At the harmonic transition-state theory on rev-vdW-DF2 level, (CH3)2NNH2(ads) → CH3N(CH2)NH2(ads) + H(ads) on Ru(0001) at a CH2CHCHCH2 precoverage of 2.0 nm⁻² (surface cell area 1.02 nm²) (remark: this method missed its lab check on clean surfaces' barriers; any barrier to entering the layer is left out; may be too fast, as any rise to the separated fragments isn't counted) shows a common logarithm of the reaction probability per surface collision from the gas phase at 300 °C, layer blocking not included of -0.1.